First-principles data

1. calcium disilicide (CaSi2) [P4_332]: PET-OMAD-S (machine-learned potential) bulk modulus B0 65 GPa
2. BiOSbSr4 [I4mm]: SevenNet-0 (machine-learned potential) bulk modulus B0 32 GPa
3. CMgTi2 [P6_3/mmc]: PBEsol bulk modulus B0 102 GPa
4. AlAs2In2N [P3m1]: HSE06 bulk modulus B0 78 GPa
5. Ru2TaZr [Fm-3m]: MACE-MPA-0 (machine-learned potential) bulk modulus B0 188 GPa
6. NaS2TlZn [C2/m]: PBEsol bulk modulus B0 25 GPa
7. IrRh2V3 [C2/m]: PBEsol bulk modulus B0 272 GPa
8. CsCl-type RhSc: PBEsol bulk modulus B0 154 GPa
9. B3CNb3Ta [Cm]: PBEsol bulk modulus B0 292 GPa
10. C6Nb2Ta3Ti [P3m1]: PBEsol bulk modulus B0 322 GPa
11. BaCaAg2Sn2 [Imm2]: HSE06 bulk modulus B0 44 GPa
12. ordered VSi0.25Ge0.75 [R3]: HSE06 bulk modulus B0 183 GPa
13. YScIn2N4 [Pmm2]: PET-OMat-S+D3(BJ) (machine-learned potential) bulk modulus B0 170 GPa
14. AlInN3Sc [P3m1]: PBEsol bulk modulus B0 213 GPa
15. Ag3CuIn [Cm]: PET-OMAD-S (machine-learned potential) bulk modulus B0 106 GPa
16. AlB4N5 [I-4m2]: PBEsol bulk modulus B0 332 GPa